## Sn in place of one Ti atom 4.7 Å below the Si-terminated C54-TiSi2(111) surface, axes a < b < c
RPBE on rescaled rev-vdW-DF2 geometries results
remark: the same calculation in rev-vdW-DF2 missed its lab check on pure metals; the clean surface is partly reconstructed
substitution energy (Sn taken from solid α-Sn, Ti returned to solid Ti): 4.57 eV

## substitutional Zn on the Si site 2.3 Å below the Mo/Si-terminated (110) surface of tetragonal MoSi2
rev-vdW-DF2 results
remark: this method missed its lab check on pure metals
substitution energy (Zn taken from solid Zn, Si returned to solid Si): 1.29 eV
segregation energy (from the like site 4.5 Å deep, negative if this site is favored): 0.10 eV

## Ge substituting for one Rh atom at a depth of 4.3 Å in Rh(111)
r2SCAN+rVV10 on rescaled rev-vdW-DF2 geometries results
remark: the same calculation in rev-vdW-DF2 missed its lab check on pure metals; the slab may have a lower magnetic state
substitution energy (Ge taken from solid Ge, Rh returned to solid Rh): -0.66 eV

## Cl in place of one Ru atom 0.8 Å below the stepped Ru(10-15) surface, Cl relaxes off the site
r2SCAN+rVV10 on rescaled rev-vdW-DF2 geometries results
remark: the same calculation in rev-vdW-DF2 missed its lab check on pure metals; metastable, as the impurity lies lower away from the site
substitution energy (Cl taken from gaseous HCl minus ½ H2, Ru returned to solid Ru): 0.04 eV
segregation energy (from the like site 3.9 Å deep, negative if this site is favored): -4.42 eV

## Sn substituting for one Mo atom at a depth of 2.5 Å in Mo(111)
BEEF-vdW on rescaled rev-vdW-DF2 geometries results
remark: the same calculation in rev-vdW-DF2 missed its lab check on pure metals
substitution energy (Sn taken from solid α-Sn, Mo returned to solid Mo): 1.30 eV
segregation energy (from the like site 5.2 Å deep, negative if this site is favored): 0.19 eV

## N in place of one Ni atom 0.3 Å below the Ni/Si-terminated NiSi(111) surface, axes b < a < c, N relaxes off the site
BEEF-vdW on rescaled rev-vdW-DF2 geometries results
remark: the same calculation in rev-vdW-DF2 missed its lab check on pure metals
substitution energy (N taken from gaseous NH3 minus 3/2 H2, Ni returned to ferromagnetic solid Ni): 1.15 eV
segregation energy (from the like site 4.0 Å deep, negative if this site is favored): -1.45 eV